Simulation summary

* low-cristobalite SiO2(101) (single-silanol coverage: 4.9 nm⁻²), gain peak (mostly the antisymmetric N-C stretch of CH3 bonded to N) in the infrared difference spectrum (after less before, reacting groups only, field normal to the surface, 20 cm-1 line width) of the step O-SiMe3* + Sn(NMe2)4 → O-Sn(NMe2)3* + SiMe3(NMe2) (earlier: SiMe3(NMe2) binds at O-H and loses NMe2 as HNMe2), 1.6 nm² cell: r2SCAN+rVV10 (remark: such values missed their lab check in r2SCAN+rVV10; the product may have lower forms) harmonic wavenumber 1184 1/cm
* amorphous ternary oxide containing indium and zinc in a mole ratio of 2 to 1, O atom (bonded to 3 In; to 4 In without the defect; 2.35 Å from the defect) at an O vacancy holding two H (charge 0; as two H on metals; the missing O was bonded to 4 In; nearest metals In at 2.1 Å, In at 2.3 Å, In at 2.4 Å, In at 2.8 Å and Zn at 3.7 Å): r²SCAN (remark: not checked against measurements; a learned potential made the glass; with the core hole its sign may differ) initial-state O 1s core-level binding energy shift relative to the O average in the defect-free film -0.30 eV, O 1s binding energy shift in the initial-state approximation, relative to the same atom without the defect 0.18 eV
* AlH(dmap)* → AlH* + dmap* step on the Al-terminated (10-11) facet of Ni2Al3, dmap: 1-dimethylamino-2-propoxide: harmonic transition-state theory on RPBE//rev-vdW-DF2 (remark: DFT didn't follow the whole path) log10 of the forward rate constant in s⁻¹ at 200 °C 3.8, log10 of the forward rate constant in s⁻¹ at 300 °C 5.4, log10 of the forward rate constant in s⁻¹ at 400 °C 6.6, common logarithm of the rate constant of the back reaction in s⁻¹ per site, at 300 °C and unit coverages 4.5
* amorphous ternary oxide containing indium and gallium in a mole ratio of 1 to 1, O atom (bonded to 1 In and 2 Ga; 2.78 Å from the defect) at interstitial H (charge -1; as a hydroxyl; nearest metals Ga at 2.3 Å, Ga at 2.6 Å, In at 2.6 Å, Ga at 2.6 Å and In at 2.7 Å): r²SCAN (remark: such values missed their lab check; a learned potential made the glass; metals trap two of the electrons, and in HSE06 such forms are almost never as stable as charge +1; includes a lasting rearrangement of the glass) ¹⁷O QCC (C_Q) 6.09 MHz, EFG asymmetry parameter η 0.36